Computed values

Calculations on orthorhombic Nb5Ge (Cmmm) with r2SCAN+SOC yield a volume of 17.5 Å3/atom. Calculations on Ir4As4TeSe3 (R3) with HLE16 yield an electron band mass of 0.34 m_e. With PBEsol, we obtain for a monoclinic La4BBrCl4(100) slab (C2/m) (8.6 Å film) a surface formation energy of 0.12 J m⁻². Calculations on a tetragonal Mg8La(110) slab (I4/mmm) (20.3 Å film) with HSEsol yield a calculated band gap Eg of 0.00 eV. Calculations on an orthorhombic V2Rh3(110) slab (Immm) (4.3 Å film) with r2SCAN+SOC yield a WF of 4.73 eV. With HSE06, we obtain for the (010) surface of Fr4RbBr5 (Immm) (10.9 Å film) an E_vac − E_CBM of 1.39 eV. With PBEsol, we obtain for hexagonal Sr6ZnBi2 (P-62m) a density of electronic states g(E) within roughly 0.2 eV on either side of the Fermi level of 0.650 states/eV per atom, a G_VRH of 15.47 GPa, a Young's modulus (Voigt–Reuss–Hill average) of 38.60 GPa, an elastic tensor component C11 of 45.08 GPa, an elastic tensor component C12 of 16.98 GPa and an elastic tensor component C13 of 17.16 GPa. Calculations on a neutral V_Si center in orthorhombic ZrPdSi (Pnma) (24-atom cell, from the pure elements) with BEEF-vdW yield an E_f of 3.25 eV. With PBEsol, we obtain for a La_Y center (next to 1 As, 2 P and 3 Te) in rhombohedral Y8AsP3Te4 (R-3m) (1 in 16) a ΔE_sub of 0.04 eV. With PBEsol, we obtain for a rhombohedral In3Se(11-20) slab (R-3m) (3.9 Å film) a density of electronic states g(E) within roughly 0.2 eV on either side of the Fermi level of 0.341 states/eV per atom. With SG4, we obtain for a neutral V_Se center (site 2 of 3) in triclinic NaPSe3 (P-1) (30-atom cell) a calculated largest spacing between adjacent energy levels near the Fermi level of 1.192 eV and a calculated E_gap (HOMO-LUMO) of 1.192 eV. With PBEsol, we obtain for the (010) surface of Bi3PS3 (P21/m) (10.2 Å film) a calculated minimum direct band gap of 0.233 eV. Calculations on a triclinic CuClI(100) slab (P-1) (16.2 Å film) with PBEsol+D3(BJ) (remark: doubtful: it includes the strain energy of another functional's geometry) yield a surface formation energy of 0.40 J m⁻². With optB88-vdW, we obtain for a (10-10) film of LaRuZn (about 12 Å thick (on the ordered crystal's own axes), with Y for the outermost La) a WF of 3.33 eV. With LDA, we obtain for the (001) surface of VCr2Pt8 (Immm) (17.3 Å film) a density of electronic states g(E) within roughly 0.2 eV on either side of the Fermi level of 0.870 states/eV per atom, a spin polarisation near the Fermi level of 34.46 % and a largest local magnetic moment (spin contribution) of 3.246 Bohr magnetons. Calculations on a neutral Mo_Cu center (next to 9 Al and 3 Mo) in trigonal NbMoCu2Al8 (P312) (36-atom cell, from the pure elements) with rVV10 (remark: doubtful: it includes the strain energy of another functional's geometry) yield an E_f of -0.96 eV. With optB88-vdW, we obtain for a neutral Te_W center (next to 6 S) in hexagonal W3MoS6Te2 (P-6m2) (36-atom cell, from the pure elements) (remark: doubtful: it includes the strain energy of another functional's geometry) an E_f of 5.91 eV. Calculations on monoclinic SrNi2In2 (C2/m) with MACE-MPA-0 (machine-learned potential) yield a min. optical phonon freq. at Γ (imag. as negative) of 79.27 cm-1. Calculations on a sheet of Sn2S3Se (C2/m) (2 layers) with HSE06+D3 yield an ionisation energy of 6.82 eV. Calculations on a cubic CoAsTe(001) slab (P2_13) (5.9 Å film) with HSE06 yield a calculated band gap Eg of 1.12 eV. With PBEsol, we obtain for a neutral V_Ga center (site 3 of 3) in monoclinic Ga3Al3N5P (Cm) (36-atom cell) a density of electronic states g(E) within roughly 0.4 eV on either side of the Fermi level of 0.240 states/eV per atom. With PBEsol, we obtain for a (001)-oriented slab of RhPtPd4 (about 13 Å thick (on the ordered crystal's own axes), with Ag for the outermost Pd) a mean nearest-neighbour distance of 2.668 Å, a distance between the outermost atomic planes of 12.23 Å and a nearest-neighbour separation between a substitutional atom and the host film of 2.708 Å. Calculations on a Cu_Pt center (13-fold site) in orthorhombic Pt2PdGe (Fmmm) (1 in 16) with HSE06 (remark: doubtful: it includes the strain energy of another functional's geometry) yield a ΔE_sub of 0.28 eV. Calculations on a Hg_Al center (site 3 of 6) in trigonal MnCu3Al6 (P3m1) (1 in 24) with r²SCAN (remark: doubtful) yield a net magnetic moment of the simulation cell (spin only) of 8.307 Bohr magnetons.